Computed values

DFT-PBEsol gives AgNiCo$_{4}$ in No. 38 an a-axis length of 3.611 Å, a unit-cell parameter b of 3.616 Å, a c-axis lattice parameter of 10.52 Å, a crystal density of 9.728 g/cm³, an avg. NN distance r$_{NN}$ of 2.434 Å and an average nearest-neighbor distance around Co (CN = 12) of 2.525 Å.